DFT results

BeNbTe [Cmcm] was studied in phonons alone in r2SCAN, at 300 K, where its mean free path of electrons at 300 K in r2SCAN equals 3.6 nm.
Within phonons alone in r2SCAN, at 300 K, Ti4B4CN [R-3m] is found to have a mean free path of electrons at 300 K in r2SCAN of 9.2 nm.
Within phonons alone in r2SCAN, at 300 K, PtHg2 [P4/mmm] is found to have a mean free path of electrons at 300 K in r2SCAN of 15.6 nm.
Within phonons alone in r2SCAN, at 300 K, Y4PtAu3Sn4 [P-43m] is found to have a mean free path of electrons at 300 K in r2SCAN of 14.1 nm.